DFT results

RbNaTeCl6 (P312) was studied in HSE06 hybrid DFT, where its calculated band gap equals 3.95 eV.
LaTaO4 (I41/a) (+3.6% biaxial strain in the (001) plane) was studied in DFT-LDA, where its calculated band gap equals 4.42 eV.